First-principles data

Within r²SCAN, orthorhombic Mg4 S1 Se3 (Amm2) (+1.2% (001) biaxial strain) is found to have a hole mass (harmonic mean over directions) of 0.696 m_e, an energy relative to the unstrained cell of 1.053 meV/atom and a mean in-plane stress, positive in tension of 0.561 GPa.
When Bi2O3 (β, tetragonal, P-421c) is measured, the band gap is 2.58 eV. Within HSEsol, HP-Bi2O3 is found to have a theoretical smallest direct gap of 2.525 eV.